cleavage of fluorine from surface-bound SiF3I, with SiF2I and F both staying adsorbed, on NiSi2(111) terminated by silicon
functional: RPBE//rev-vdW-DF2
remark: not checked against measurements
reaction energy (each species adsorbed separately): -0.57 eV

MeOH adsorbed on bare α-quartz SiO2(0001), closed by siloxane bridges, molecularly adsorbed at 0.70 per nm²
functional: r²SCAN+rVV10
remark: not checked against measurements
adsorption energy (negative if bound): -0.28 eV

zinc-blende GeSi (F-43m), Cu on Ge's site, ordered model, charge -1
functional: r²SCAN + T-matrix
remark: not checked against measurements; rough, as its electronic state depends on the k-points; the real, disordered material conducts heat much less well; sensitive to a small gap between the defect's levels
resonant phonon-scattering frequency: 1.7 THz

antiparallel bilayer SnS2 sliding from AbC AcB to AbC BaC stacking, under -2% biaxial strain, stacking listed bottom to top, anions in uppercase
functional: LDA
remark: not checked against measurements
lattice constant (fixed at the lone layer's with this strain): 3.547 Å
change in the electrostatic potential step (vacuum above minus below): -27.5 mV
switchable 2D polarization (half the magnitude of the change in the vertical dipole per area): 0.122 pC/m
sliding barrier: 18.71 meV per unit cell
sliding barrier per area: 1.717 meV/Å²
peak interlayer shear stress: 432 MPa

clean (001) face of TiSi2 in the C54 structure, surface Ti atom (bonded to 8 Si, and to C of the adsorbate; level with the adsorbate-free surface's top heavy atom) beside reacted SiMe3Cl (split into C3H9Si (on Si and Ti) and Cl (on Ti)), adsorption density 0.64 nm⁻²
functional: PBEsol ΔSCF on r²SCAN+rVV10 geometries
remark: its lab check passed, but had no case like this; the thin slab distorts; the surface is metastable, as it has a lower form; other products may be lower
core-level Ti 2p3/2 binding-energy shift (relative to the substrate's own line): 0.54 eV

gas-phase dissociative electron attachment e⁻ + Ga(vinyl)3 → Ga(vinyl)2 + C2H3⁻
functional: r²SCAN-D4//ωB97X-D3(BJ)
remark: not checked against measurements
thermochemical threshold energy at 0 K: 2.92 eV

OH-terminated 4H-SiC(0001) (one OH per surface Si atom), Cl atom (bonded to Al; accepting an H bond from O) of intact adsorbed AlMe2Cl, adsorption density 1.02 nm⁻²
functional: PBEsol ΔSCF on r²SCAN+rVV10 geometries
remark: its lab check passed, but had no case like this; an idealized termination
core-level Cl 2p3/2 binding energy (from the vacuum level of the adsorbate-free surface, calibrated to one measured line): 203.27 eV

the reaction acac* + CH3OH* → Hacac* + CH3O* on Pt(111), Hacac: acetylacetone (enol), acac: acetylacetonate
functional: harmonic transition-state theory on r²SCAN+rVV10//rev-vdW-DF2
remark: the same calculation in rev-vdW-DF2 missed its lab check on barriers
log10 of the forward rate constant in s⁻¹ (200 °C, per site at unit coverages): 10.7
log10 of the forward rate constant in s⁻¹ (300 °C, per site at unit coverages): 10.9
log10 of the forward rate constant in s⁻¹ (400 °C, per site at unit coverages): 11.0
log10 of the backward rate constant in s⁻¹ (300 °C, per site at unit coverages): 12.8

amorphous In-Zn oxide (In:Zn = 1:2), interstitial H (charge 0; as H on metal; nearest metals Zn at 1.7 Å, Zn at 1.8 Å, In at 2.8 Å, Zn at 2.9 Å and Zn at 3.3 Å)
functional: LAK on r²SCAN geometries
remark: not checked against measurements; a learned potential made the glass; the structure isn't a minimum in HSE06; this form is never the stable one in HSE06
standard deviation of the whole ESR pattern from In, Ga and H hyperfine splittings: 12.8 mT
standard deviation of the whole ESR pattern from In, Ga and H hyperfine splittings (without the nucleus that adds most): 9.0 mT
participation ratio of the spin (as a share of a cell of about 160 atoms): 0.056

hydrogen interstitial (H_i) in amorphous In-Ga oxide with In:Ga = 1:5, charge: -1, H–Ga bond: 1.53 Å, H–In bond: 2.19 Å, nearest O to H: 2.43 Å
functional: r2SCAN
remark: a learned potential made the glass; this method's wavenumbers just missed their lab check
highest harmonic wavenumber of H: 2061 cm-1
Bader charge of H: -0.41 e

Ti(HI)NI3(a) → TiNI3(a) + HI(a), TiN(100), N/Ti termination
functional: r²SCAN+rVV10//rev-vdW-DF2
remark: this method puts whole depositions too far uphill
reaction energy (each species adsorbed separately): -0.13 eV

one Fe atom on free-standing graphene with a six-atom hole (one ring) whose 6 rim atoms are replaced by O
functional: HSE06+rVV10 on r²SCAN+rVV10 geometries
remark: the same calculation in r2SCAN+rVV10 missed its lab check
binding energy (at its deepest site, against the free atom, positive if bound): 0.91 eV
energy relative to an adatom on the pristine sheet (at its deepest site): -0.77 eV

*AlCl3 → *AlCl2 + *Cl over Ir(111)
functional: optB88-vdW//rev-vdW-DF2
remark: this method puts whole depositions too far uphill
reaction energy (each species adsorbed separately): 0.04 eV

amorphous Si3N4 network, reaction Si-N + H2S → Si-SH + H-N of one molecule with one Si-N bond, before the molecule arrives at one representative 1.81 Å Si–N bond, attacked Si coordinated by 4 N, leaving N by 3 Si at 114° and 125° to that bond
functional: r²SCAN+rVV10
remark: a learned potential made the glass
Bader charge of the attacked Si: 3.07 e
Bader charge of the leaving N: -2.30 e

fluorite-type cobalt disilicide (No. 225), point defect Ge_Si
functional: RPBE
remark: not checked against measurements
relaxation volume: 3.2 Å³
slope of the formation energy with tensile biaxial strain in the (001) plane: -26 meV/%
slope of the formation energy with tensile strain under uniaxial stress along [100]: -8 meV/%

cleavage of fluorine from surface-bound SiCl2F, with SiCl2 and F both staying adsorbed, on NbSi2(10-12) terminated by silicon
functional: harmonic transition-state theory on rev-vdW-DF2
remark: this method missed its lab check on barriers; the saddle has no imaginary mode on a rigid slab
log10 of the forward rate constant in s⁻¹ (200 °C): 9.6
log10 of the forward rate constant in s⁻¹ (300 °C): 10.1
log10 of the forward rate constant in s⁻¹ (400 °C): 10.5
log10 of the backward rate constant in s⁻¹ (300 °C, per site at unit coverages): 11.4

B + Lu system (two neutral atoms in free space), lowest state found, referenced to the free atoms
functional: scalar-relativistic ωB97M-V
remark: not checked against measurements
interaction energy (1 Å apart): 38.99 eV
interaction energy (1.1 Å apart): 23.68 eV
interaction energy (1.2 Å apart): 14.66 eV
interaction energy (1.3 Å apart): 9.250 eV
interaction energy (1.4 Å apart): 5.853 eV
interaction energy (1.5 Å apart): 3.620 eV

rutile tin dioxide (No. 136), vanadium dopant on a tin site, defect charge of +1
functional: HSE06
distance from V to O (the 4 nearest O): 1.89 Å
distance from V to O (the 5th to 6th nearest O): 1.94 Å

F adatom on freestanding monolayer 1T-ZrS2
functional: r²SCAN+rVV10+SOC
remark: the same atoms are lower as another defect; such values missed their lab check
transition level above valence band (+1/-1): 0.04 eV
transition level below conduction band (+1/-1): 1.46 eV
transition level relative to the vacuum level (+1/-1): -6.72 eV

N2H4 on the 0.5 ML threefold-O (2×1) precovered Mo(110) surface, molecularly adsorbed at 0.89 per nm²
functional: RPBE
remark: not checked against measurements
adsorption energy (negative if bound): -0.64 eV

amorphous In-Zn-O with In:Zn = 1:3, Zn atom (bonded to 4 O at 1.93 to 2.06 Å), melt-quench model no. 3, without defects
functional: HSE06 on r²SCAN geometries
remark: such values missed their lab check; a learned potential made the glass
quadrupole coupling C_Q of ⁶⁷Zn: -14.7 MHz

Nb3B2 (No. 127)
functional: optB88-vdW//rev-vdW-DF2
remark: not checked against measurements
harmonic free energy of formation at 200 °C: -0.609 eV/atom
harmonic free energy of formation at 300 °C: -0.604 eV/atom
harmonic free energy of formation at 400 °C: -0.599 eV/atom

the gas-phase reaction WF5(OSiMe3) → WF5 + OSiMe3
functional: a collision-limit estimate on r²SCAN-D4//PBE0-D3(BJ)
remark: not checked against measurements
log10 of an upper bound on the high-pressure rate constant in s⁻¹ (200 °C): -31.6
log10 of an upper bound on the high-pressure rate constant in s⁻¹ (300 °C): -22.7
log10 of an upper bound on the high-pressure rate constant in s⁻¹ (400 °C): -16.4

Zr-substituted HfO2 with the tetragonal P42/nmc structure and an Zr cation fraction of 25%, fully relaxed, single Hf24Zr8O64 SQS
functional: r2SCAN
remark: the same calculation in r2SCAN+rVV10 missed its lab check
energy relative to the polar Pca21 phase: 69.5 meV per formula unit